Computed values

| Crystal | Symmetry | Theory | Heat of formation [eV per atom] |
|---|---|---|---|
| IrBr2Cl2 | P2/m | r²SCAN+rVV10 | -0.46 |